DFT results

When stannite Ag2ZnSnS4 is calculated with r²SCAN, the computed least direct gap is 0.67 eV.